Calculated properties

With harmonic transition-state theory on r2SCAN+rVV10//rev-vdW-DF2, we obtain for the elementary step cyclo[CH2CH2CH2CH2CH2CH2CH2CH2]* → cyclo[CH2CH2CH2CH2CH2CH2CH2CH]* + H* on the Ir(211) surface (remark: the same calculation in rev-vdW-DF2 missed its lab check on barriers) a log10(k1/s⁻¹), forward step, T = 200 °C of 10.5, a log10(k1/s⁻¹), forward step, T = 300 °C of 10.9, a log10(k1/s⁻¹), forward step, T = 400 °C of 11.2, a log10(k_rev/s⁻¹) at 300 °C, per site at unit coverages of 2.7 and a log10 of the reactive uptake coefficient per gas-surface collision at T = 300 °C of 0.0.